{"compound": "triclinic Gd2Zn(SO4)2(TeO3)2(001) surface", "space_group": "P-1", "system": "outermost layer a half layer of Zn, subsurface O", "method": "r2SCAN", "sphere-integrated magnetic moment of the topmost gadolinium atoms [μB]": 6.84}
{"compound": "monoclinic Ca2V2O7(O2)", "space_group": "C2/c", "system": "(001) slab, outermost layer O, subsurface O", "method": "r2SCAN", "sphere-integrated magnetic moment of the topmost oxygen atoms [μB]": 0.00}
{"compound": "rhombohedral LiFe6Ge4(10-11) surface", "space_group": "R-3m", "system": "outermost layer a half layer of Li, subsurface FeGe", "method": "r2SCAN", "sphere-integrated magnetic moment of the topmost iron atoms [μB]": 2.84}
{"compound": "Co13Ir2", "space_group": "P-1", "system": "(1-21) surface, ending in Co13Ir2 over Co13Ir2", "method": "r2SCAN", "sphere-integrated magnetic moment of the topmost cobalt atoms [μB]": 2.04, "sphere-integrated magnetic moment of the topmost iridium atoms [μB]": 0.77}
{"compound": "BaSrFe4O8", "space_group": "P-31m", "system": "(0001) surface, ending in half a plane of BaO2 over 2 Fe", "method": "r2SCAN+U", "sphere-integrated magnetic moment of the topmost iron atoms [μB]": 3.62}
{"compound": "orthorhombic AlIrO4(010) surface", "space_group": "Cmmm", "system": "outermost layer O, subsurface AlIrO2", "method": "r2SCAN", "sphere-integrated magnetic moment of the topmost iridium atoms [μB]": 0.67}
{"compound": "orthorhombic europium(II) chloride(100) surface", "space_group": "Pnma", "system": "outermost layer Cl, subsurface Cl", "method": "r2SCAN+rVV10", "sphere-integrated magnetic moment of the topmost europium atoms [μB]": 6.86}
{"compound": "orthorhombic Cs2MnSnTe4(010) surface", "space_group": "Fddd", "system": "outermost layer 2 Te, subsurface Cs2MnSn", "method": "r2SCAN+rVV10", "sphere-integrated magnetic moment of the topmost manganese atoms [μB]": 4.36}
{"compound": "BaMnBiF", "space_group": "P4/nmm", "system": "(103) surface, ending in Ba over MnBiF", "method": "r2SCAN+rVV10", "sphere-integrated magnetic moment of the topmost manganese atoms [μB]": 4.30}
{"compound": "orthorhombic V2Si(101) surface", "space_group": "Pnma", "system": "outermost layer Si, subsurface V", "method": "r2SCAN", "sphere-integrated magnetic moment of the topmost vanadium atoms [μB]": 0.91}
{"compound": "tetragonal Ce5Tl3(211) surface", "space_group": "I4/mcm", "system": "outermost layer Ce, subsurface Ce", "method": "r2SCAN", "sphere-integrated magnetic moment of the topmost cerium atoms [μB]": 1.33}
{"compound": "UCu4Ag", "space_group": "F-43m", "system": "(110) surface, ending in half a plane of Cu over UCu2Ag", "method": "r2SCAN", "sphere-integrated magnetic moment of the topmost uranium atoms [μB]": 2.58}
{"compound": "EuHg", "space_group": "Pm-3m", "system": "(100) surface, ending in half a plane of Hg over Eu", "method": "r2SCAN", "sphere-integrated magnetic moment of the topmost europium atoms [μB]": 6.94}
{"compound": "hexagonal Nb2Mn3Ni(10-10) surface", "space_group": "P63/mmc", "system": "outermost layer Mn, subsurface 2 Nb", "method": "r2SCAN", "sphere-integrated magnetic moment of the topmost manganese atoms [μB]": 3.98, "sphere-integrated magnetic moment of the topmost nickel atoms [μB]": 0.74}
{"compound": "triclinic CeB2O4Cl(010) surface", "space_group": "P-1", "system": "outermost layer Cl, subsurface Ce, O and O", "method": "r2SCAN+U", "sphere-integrated magnetic moment of the topmost cerium atoms [μB]": 0.92}
{"compound": "K3GdAs2S8", "space_group": "C2/c", "system": "(010) surface, ending in half a plane of K over KS2", "method": "r2SCAN+rVV10", "sphere-integrated magnetic moment of the topmost gadolinium atoms [μB]": 6.98}